Computed values

* Y5Os4Si14 in P21/c: DFT-r2SCAN dNN(Os–Si) 2.33 Å, shortest Si–Si distance 2.39 Å, dNN(Y–Si) 2.97 Å
* C13H18N2O7 in P1: r²SCAN+rVV10 dNN(H–O) 0.97 Å, dNN(H–N) 1.03 Å, dNN(C–H) 1.08 Å, dNN(C–O) 1.21 Å, shortest C–C distance 1.35 Å, dNN(C–N) 1.36 Å
* Y8CuAl2 in C2/m: DFT-r2SCAN dNN(Y–Cu) 2.89 Å, dNN(Y–Al) 3.08 Å
* BaMg5In2 in Immm: DFT-r2SCAN dNN(Mg–In) 2.86 Å, dNN(Ba–In) 3.61 Å
* Pd5GaBi in P4/mmm: DFT-r2SCAN dNN(Pd–Ga) 2.72 Å, shortest Pd–Pd distance 2.72 Å, dNN(Pd–Bi) 2.77 Å
* Pb2HfO6 in P42/mnm: DFT-r2SCAN dNN(Hf–O) 2.08 Å, dNN(Pb–O) 2.16 Å
* Gd2HgO4 in C2/m: DFT-r2SCAN dNN(Hg–O) 1.99 Å, dNN(Gd–O) 2.25 Å
* MgAu4Bi5 in C2/m: r²SCAN+rVV10 dNN(Mg–Au) 2.76 Å, dNN(Au–Bi) 2.77 Å
* In3Te3I in Pnma: r²SCAN+rVV10 dNN(In–I) 2.73 Å, shortest In–In distance 2.79 Å, dNN(In–Te) 2.81 Å
* CaTcCl6 in C2/m: r²SCAN+rVV10 dNN(Tc–Cl) 2.36 Å, dNN(Ca–Cl) 2.75 Å
* Mn22GaC6 in P-1: DFT-r2SCAN dNN(Mn–C) 2.02 Å, shortest Mn–Mn distance 2.36 Å, dNN(Mn–Ga) 2.56 Å
* Ce2ScB6C3 in P6/mmm: DFT-r2SCAN dNN(B–C) 1.49 Å, dNN(Sc–B) 2.52 Å, dNN(Ce–C) 2.59 Å
* Y6ZnAl in I4/mmm: DFT-r2SCAN dNN(Y–Al) 3.12 Å, dNN(Y–Zn) 3.12 Å, shortest Y–Y distance 3.57 Å
* Sr2YAu2 in P4/mbm: DFT-r2SCAN dNN(Y–Au) 3.10 Å, dNN(Sr–Au) 3.23 Å
* SrNiSi in P213: DFT-r2SCAN dNN(Ni–Si) 2.26 Å, dNN(Sr–Ni) 2.91 Å
* K3TcO4 in Pmn21: DFT-r2SCAN dNN(Tc–O) 1.80 Å, dNN(K–O) 2.58 Å
* YHfRu2 in P4/mmm: DFT-r2SCAN dNN(Hf–Ru) 2.79 Å, dNN(Y–Ru) 2.95 Å
* YSc5Al6 in Immm: DFT-r2SCAN dNN(Sc–Al) 2.88 Å, dNN(Y–Al) 3.03 Å
* YZnIn2 in P4/mmm: DFT-r2SCAN shortest In–In distance 3.16 Å, dNN(Y–Zn) 3.16 Å
* ZrBi3 in Cmcm: r²SCAN+rVV10 dNN(Zr–Bi) 3.05 Å, shortest Bi–Bi distance 3.07 Å
* Ti4NbIn3 in I4/mmm: DFT-r2SCAN dNN(Ti–In) 2.84 Å, dNN(Ti–Nb) 2.84 Å
* Mg3Rh7P4 in C2/m: DFT-r2SCAN dNN(Rh–P) 2.24 Å, dNN(Mg–P) 2.69 Å, dNN(Mg–Rh) 2.73 Å
* MnNi12In3 in P4/mmm: DFT-r2SCAN dNN(Mn–Ni) 2.50 Å, shortest Ni–Ni distance 2.50 Å, dNN(Ni–In) 2.59 Å
* C20H14BN in P21: r²SCAN+rVV10 dNN(C–H) 1.08 Å, shortest C–C distance 1.35 Å, dNN(C–N) 1.39 Å, dNN(B–N) 1.46 Å
* Ti2Rh3Ir3 in Pm: DFT-r2SCAN dNN(Rh–Ir) 2.68 Å, shortest Ir–Ir distance 2.69 Å, shortest Rh–Rh distance 2.69 Å, dNN(Ti–Ir) 2.70 Å
* C5H5NICl (pyridine iodine monochloride) in P-1: r²SCAN+rVV10 dNN(H–N) 1.04 Å, dNN(C–H) 1.08 Å, shortest C–C distance 1.38 Å, dNN(C–Cl) 1.72 Å, dNN(H–I) 2.51 Å
* La4AgGa12 in Im-3m: DFT-r2SCAN dNN(Ag–Ga) 2.80 Å, shortest Ga–Ga distance 2.80 Å, dNN(La–Ga) 3.17 Å
* Mn (manganese) in Im-3m: DFT-r2SCAN shortest Mn–Mn distance 2.69 Å
* Na4LiNi5O10 in C2/m: r²SCAN+U dNN(Ni–O) 1.89 Å, dNN(Li–O) 2.20 Å, dNN(Na–O) 2.27 Å
* C20H24As2Cl2O4S4 in P-1: r²SCAN+rVV10 dNN(C–H) 1.08 Å, dNN(C–O) 1.35 Å, shortest C–C distance 1.39 Å, dNN(C–S) 1.85 Å, dNN(As–S) 2.21 Å, dNN(As–Cl) 2.31 Å
* Ca2Pd3Sn2 in R3m: DFT-r2SCAN dNN(Pd–Sn) 2.78 Å, dNN(Ca–Pd) 2.83 Å
* Ce3Pd20Ge6 in Fm-3m: DFT-r2SCAN dNN(Pd–Ge) 2.47 Å, dNN(Ce–Pd) 2.88 Å